{"compound": "AlGa2InO6", "space_group": "R3, rhombohedral", "system": "aluminum-site germanium, sublattice concentration 1/4", "method": "DFT-LDA", "remark": "doubtful: it includes the strain energy of another functional's geometry", "substitution energy [eV]": 5.04}
{"compound": "Pb3S2Se", "space_group": "P-3m1, trigonal", "system": "sulfur-site antimony, sublattice concentration 1/8", "method": "DFT (PBEsol)", "remark": "doubtful", "substitution energy [eV]": 1.87}
{"compound": "SnMg2SiN4", "space_group": "I-4, tetragonal", "system": "magnesium-site bismuth (site 2 of 2), sublattice concentration 1/8", "method": "DFT (PBEsol)", "remark": "doubtful: it includes the strain energy of another functional's geometry", "substitution energy [eV]": 5.08}
{"compound": "Si3CGe2", "space_group": "Cm, monoclinic", "system": "carbon-site arsenic (site 2 of 2), sublattice concentration 1/6", "method": "PET-MAD-S 1.6 (machine-learned potential)", "substitution energy [eV]": -0.94}
{"compound": "AlGaBi2O6", "space_group": "R3, rhombohedral", "system": "bismuth-site titanium (site 1 of 2), sublattice concentration 1/8", "method": "optB88-vdW", "remark": "doubtful: it includes the strain energy of another functional's geometry", "substitution energy [eV]": -3.10}
{"compound": "SnSSe", "space_group": "P3m1, trigonal", "system": "sulfur-site nitrogen (site 2 of 3), sublattice concentration 1/12", "method": "r2SCAN+D3(BJ)", "substitution energy [eV]": 3.15}
{"compound": "312 MAX phase Ti3C2Ge", "system": "germanium-site indium, sublattice concentration 1/8", "method": "MACE-MPA-0 (machine-learned potential)", "substitution energy [eV]": 0.75}
{"compound": "AlGa2As3", "space_group": "Cm, monoclinic", "system": "arsenic-site germanium (next to 1 Al and 3 Ga), -1% biaxial strain in the (001) plane, 1/15 doping", "method": "PET-OMat-S+D3(BJ) (machine-learned potential)", "substitution energy [eV]": 1.08}
{"compound": "Ag2Mg3Li3", "space_group": "Amm2, orthorhombic", "system": "lithium-site indium (site 1 of 2), sublattice concentration 1/12", "method": "DFT (PBE)", "remark": "doubtful: it includes the strain energy of another functional's geometry", "substitution energy [eV]": -0.15}
{"compound": "Al8CdCu3", "space_group": "Cmmm, orthorhombic", "system": "copper-site silver (site 2 of 2), sublattice concentration 1/6", "method": "DFT (PBEsol)", "substitution energy [eV]": 0.41}
{"compound": "Al3PSb2", "space_group": "Cm, monoclinic", "system": "aluminum-site mercury (next to 2 P and 2 Sb), sublattice concentration 1/15", "method": "r2SCAN meta-GGA", "remark": "doubtful: it includes the strain energy of another functional's geometry", "substitution energy [eV]": 1.49}
{"compound": "TaNbO5", "space_group": "Pm", "system": "W substituting for Nb, 1 in 4", "method": "DFT-LDA", "remark": "doubtful: it includes the strain energy of another functional's geometry", "substitution energy [eV]": 2.06}
{"compound": "Sn2TaS3Se3", "system": "sulfur-site tellurium (site 1 of 3) in a sheet, sublattice concentration 1/9", "method": "r2SCAN meta-GGA", "substitution energy [eV]": 0.79}
{"compound": "Ge3Si", "space_group": "P-4m2", "system": "In substituting for Si, 1 in 8", "method": "PET-MAD-S 1.6 (machine-learned potential)", "substitution energy [eV]": 0.33}
{"compound": "PtIrTi2Si4", "space_group": "Pm, monoclinic", "system": "titanium-site magnesium (site 2 of 2), sublattice concentration 1/8", "method": "DFT (PBEsol)", "substitution energy [eV]": 1.81}
{"compound": "WNbSe3Te", "space_group": "P3m1, trigonal", "system": "niobium-site bismuth, sublattice concentration 1/4", "method": "PET-OMat-S (machine-learned potential)", "remark": "doubtful: it includes the strain energy of another functional's geometry", "substitution energy [eV]": 3.06}